Simulation summary

Calculations on Ti4GaSiC2 (#187) with PET-OMat-S (machine-learned potential) yield a shear modulus (Hill average) of 105.4 GPa, a Young's modulus (Hill average) of 254.2 GPa, an elastic constant C11 of 279.3 GPa, an elastic constant C12 of 78.77 GPa, an elastic constant C13 of 76.02 GPa and an elastic constant C33 of 275.7 GPa.

With PET-MAD-S 1.6 (machine-learned potential), we obtain for MgScPtAu (#216) a shear modulus (Hill average) of 30.06 GPa, a Young's modulus (Hill average) of 81.95 GPa, an elastic constant C11 of 121.0 GPa, an elastic constant C12 of 89.27 GPa, an elastic constant C44 of 46.07 GPa and a Poisson's ratio (Hill average) of 0.363.

Calculations on TiCo2Ni (#123) with EAM (force field) yield a shear modulus (Hill average) of 54.91 GPa, a Young's modulus (Hill average) of 146.4 GPa, an elastic constant C11 of 181.5 GPa, an elastic constant C12 of 128.2 GPa, an elastic constant C13 of 128.3 GPa and an elastic constant C33 of 185.1 GPa.

With HISS, we obtain for NaNiCl3 (#148) a shear modulus (Hill average) of 16.98 GPa, a Young's modulus (Hill average) of 43.83 GPa, an elastic constant C11 of 65.10 GPa, an elastic constant C12 of 26.22 GPa, an elastic constant C13 of 20.82 GPa and an elastic constant C33 of 50.91 GPa.

With DFT (PBEsol), we obtain for half-Heusler TaRhSn a shear modulus (Hill average) of 74.26 GPa, a Young's modulus (Hill average) of 196.2 GPa, an elastic constant C11 of 272.5 GPa, an elastic constant C12 of 137.9 GPa and an elastic constant C44 of 79.31 GPa.

With HSE06 hybrid DFT, we obtain for TaOs2In (#225) a shear modulus (Hill average) of 149.8 GPa, a Young's modulus (Hill average) of 380.8 GPa, an elastic constant C11 of 445.4 GPa, an elastic constant C12 of 193.1 GPa, an elastic constant C44 of 168.0 GPa and a Poisson's ratio (Hill average) of 0.271.

Calculations on Mo6RhAg (#200) with PET-OMat-S (machine-learned potential) yield a shear modulus (Hill average) of 63.65 GPa, a Young's modulus (Hill average) of 174.3 GPa, an elastic constant C11 of 366.1 GPa, an elastic constant C12 of 151.4 GPa, an elastic constant C44 of 44.22 GPa and a Poisson's ratio (Hill average) of 0.370.

With PET-OMAD-S (machine-learned potential), we obtain for HfTe4 (#124) a shear modulus (Hill average) of 23.97 GPa, a Young's modulus (Hill average) of 58.03 GPa, an elastic constant C11 of 82.97 GPa, an elastic constant C12 of 13.39 GPa, an elastic constant C13 of 6.57 GPa and an elastic constant C33 of 81.84 GPa.

Calculations on InGa3Al4Sb8 (#160) with DFT (PBEsol) yield a shear modulus (Hill average) of 28.34 GPa, a Young's modulus (Hill average) of 71.79 GPa, an elastic constant C11 of 93.70 GPa, an elastic constant C12 of 32.07 GPa, an elastic constant C13 of 27.26 GPa and an elastic constant C33 of 100.6 GPa.

With MACE-MPA-0 (machine-learned potential), we obtain for V2Cu3Pd3 (#21) (remark: not the ground state) a shear modulus (Hill average) of 68.69 GPa, a Young's modulus (Hill average) of 179.1 GPa, a highest zone-centre vibration of the computed cell of 216.3 cm⁻¹, a Poisson's ratio (Hill average) of 0.304, a longitudinal speed of sound in a polycrystal of 5.135 km/s and a transverse speed of sound in a polycrystal of 2.725 km/s.

With PET-MAD-S 1.6 (machine-learned potential), we obtain for Li2InYSe4 (#10) a shear modulus (Hill average) of 26.76 GPa, a Young's modulus (Hill average) of 66.55 GPa, a Poisson's ratio (Hill average) of 0.243, a longitudinal speed of sound in a polycrystal of 3.995 km/s, a transverse speed of sound in a polycrystal of 2.327 km/s and an elastic Debye temperature of 272.6 K.

Calculations on TiMoN2 (#174) with PET-OMAD-S (machine-learned potential) yield a shear modulus (Hill average) of 144.0 GPa, a Young's modulus (Hill average) of 368.6 GPa, an elastic constant C11 of 444.9 GPa, an elastic constant C12 of 235.3 GPa, an elastic constant C13 of 139.6 GPa and an elastic constant C33 of 599.5 GPa.